With DFT (r2SCAN), we obtain for SrMg2AuGe in I4mm a mean Bader charge on strontium atoms of 1.40 e, a mean Bader charge on magnesium atoms of 1.48 e, a mean Bader charge on gold atoms of -2.21 e and a mean Bader charge on germanium atoms of -2.14 e.

Calculations on NiBSe3 in #12 with r2SCAN+rVV10 yield a mean Bader charge on nickel atoms of 0.52 e, a mean Bader charge on boron atoms of 0.62 e and a mean Bader charge on selenium atoms of -0.38 e.